DFT results

1. gallium arsenide (GaAs), -1.5% isotropic strain within the (001) plane: PBE+D4 strain energy Es 3.755 meV atom⁻¹, mean in-plane stress (negative in compression) -1.789 GPa
2. rhombohedral Sb [R-3m], -1% biaxial strain in the (0001) plane: SevenNet-0 (machine-learned potential) strain energy Es 1.202 meV atom⁻¹, mean in-plane stress (negative in compression) -0.614 GPa
3. AuLaGe [P63mc], +0.75% isotropic strain within the (0001) plane: LDA strain energy Es 1.046 meV atom⁻¹, mean in-plane stress (negative in compression) 1.038 GPa
4. MgO [Fm-3m], -1% biaxial strain in the (111) plane: PBEsol strain energy Es 2.563 meV atom⁻¹, mean in-plane stress (negative in compression) -4.132 GPa
5. fluorite cadmium fluoride [Fm-3m], +0.8% isotropic strain within the (001) plane: PBEsol strain energy Es 0.979 meV atom⁻¹, mean in-plane stress (negative in compression) 1.544 GPa
6. argutite (germanium dioxide), +3% equibiaxial strain in (001), other strain components zero: PBE strain energy Es 17.61 meV atom⁻¹, mean in-plane stress (negative in compression) 9.321 GPa
7. rock-salt titanium carbide [Fm-3m], +0.8% isotropic strain within the (001) plane: PET-OMat-S (machine-learned potential) strain energy Es 2.069 meV atom⁻¹, mean in-plane stress (negative in compression) 4.025 GPa
8. CsCl-type AuLu, +3% equibiaxial strain in (001), other strain components zero: r²SCAN (remark: doubtful) strain energy Es 26.95 meV atom⁻¹
9. SiC [Cmmm], +4.5% shear strain between [010] and [100]: GFN1-xTB (tight binding) strain energy Es 1.309 meV atom⁻¹, shearing stress 0.621 GPa
10. gold (Au), -1% isotropic strain within the (001) plane: PBE (remark: doubtful) strain energy Es 0.414 meV atom⁻¹
11. gallium nitride (GaN), -3% isotropic strain within the (0001) plane: SevenNet-0 (machine-learned potential) strain energy Es 27.14 meV atom⁻¹, mean in-plane stress (negative in compression) -12.91 GPa
12. fluorite-type Ga2Au, +3% isotropic strain within the (001) plane: r²SCAN (remark: doubtful) strain energy Es 9.046 meV atom⁻¹
13. GaBAs2 [P-4m2], -1% isotropic strain within the (001) plane: MS2 strain energy Es 2.481 meV atom⁻¹, mean in-plane stress (negative in compression) -2.210 GPa
14. rutile SnO2 [P42/mnm], +1% uniaxial strain along [001]: PBEsol strain energy Es 1.073 meV atom⁻¹, uniaxial tensile stress (negative in compression) 2.894 GPa
15. graphite (carbon) [P63/mmc], -0.5% isotropic strain within the (0001) plane: r2SCAN+rVV10 strain energy Es 1.876 meV atom⁻¹, mean in-plane stress (negative in compression) -6.641 GPa
16. 4H-silver [P63/mmc], -3% isotropic strain within the (0001) plane: LDA (remark: doubtful) strain energy Es 27.44 meV atom⁻¹
17. YNaSe2 [R-3m], -2.4% equibiaxial strain in (0001), other strain components zero: revPBE strain energy Es 10.46 meV atom⁻¹, mean in-plane stress (negative in compression) -2.701 GPa
18. zinc-blende ZnS, under +4.5% shear between [001] and [110]: PET-OMAD-S (machine-learned potential) strain energy Es 5.741 meV atom⁻¹, shearing stress 2.140 GPa
19. zinc-blende InP [F-43m], +0.75% biaxial strain in the (001) plane: PET-OMat-S+D3(BJ) (machine-learned potential) strain energy Es 0.682 meV atom⁻¹, mean in-plane stress (negative in compression) 0.581 GPa
20. NiSi3P4 [I-42m], +2% isotropic strain within the (001) plane: SevenNet-0 (machine-learned potential) strain energy Es 2.654 meV atom⁻¹, mean in-plane stress (negative in compression) 1.233 GPa
21. zinc oxide (ZnO), ε_[0001] = +2%, uniaxial: PBEsol+D3 strain energy Es 1.828 meV atom⁻¹, uniaxial tensile stress (negative in compression) 2.208 GPa
22. B1 lead sulfide, +3% isotropic strain within the (111) plane: r²SCAN strain energy Es 11.78 meV atom⁻¹, mean in-plane stress (negative in compression) 2.338 GPa
23. Ca3PCl3 perovskite, +1.5% isotropic strain within the (001) plane: PET-MAD-S 1.6+D3(BJ) (machine-learned potential) strain energy Es 3.983 meV atom⁻¹, mean in-plane stress (negative in compression) 1.570 GPa
24. zinc telluride (ZnTe), +1% equibiaxial strain in (001), other strain components zero: PET-OMAD-S (machine-learned potential) strain energy Es 1.841 meV atom⁻¹, mean in-plane stress (negative in compression) 1.029 GPa
25. 211 MAX phase AlTi2C, +3% isotropic strain within the (0001) plane: CHGNet 0.3.0 (machine-learned potential) strain energy Es 13.69 meV atom⁻¹, mean in-plane stress (negative in compression) 5.051 GPa
26. silver aluminum sulfide (AgAlS2) [P3m1], +1.5% strain along the [0001] axis, no transverse cell relaxation: PBE strain energy Es 2.071 meV atom⁻¹, uniaxial tensile stress (negative in compression) 2.436 GPa
27. ordered ZnS0.5Se0.5 [P-4m2], -3% isotropic strain within the (001) plane: PBE strain energy Es 11.19 meV atom⁻¹, mean in-plane stress (negative in compression) -2.617 GPa
28. fluorite-type Ga2Pt, under +3.38% shear between [110] and [001]: PET-OMat-S (machine-learned potential) strain energy Es 1.491 meV atom⁻¹, shearing stress 0.802 GPa
29. tantalum (Ta) [Im-3m], +3% equibiaxial strain in (001), other strain components zero: PET-OMAD-S (machine-learned potential) strain energy Es 34.43 meV atom⁻¹, mean in-plane stress (negative in compression) 9.838 GPa
30. cuprite cuprous oxide, +0.5% isotropic strain within the (001) plane: PBEsol strain energy Es 0.083 meV atom⁻¹, mean in-plane stress (negative in compression) 0.216 GPa
31. rock-salt SrS [Fm-3m], +0.75% biaxial strain in the (001) plane: SevenNet-0 (machine-learned potential) strain energy Es 1.064 meV atom⁻¹, mean in-plane stress (negative in compression) 0.799 GPa
32. wurtzite boron phosphide, ε_[0001] = +3%, uniaxial: PET-OMat-S (machine-learned potential) strain energy Es 13.31 meV atom⁻¹, uniaxial tensile stress (negative in compression) 11.69 GPa